Computed values

Formula  Symmetry  Method  Calculated optical absorption onset relative to E_g [eV]  Lowest photon energy with direct absorption coefficient α_dir ≥ 10 μm⁻¹ [eV]  Direct contribution to the absorption coefficient at 589 nm [per μm]  Ideal solar cell efficiency η (thickness L = 0.5 μm, direct absorption) [%]
Rb3InBi2  No. 72  r²SCAN+rVV10 shifted to the HSE06 gap  0.17  1.46  19  18.0
PbSCl  No. 12  r²SCAN+rVV10 shifted to the HSE06 gap  0.08  2.95  0.00  16.3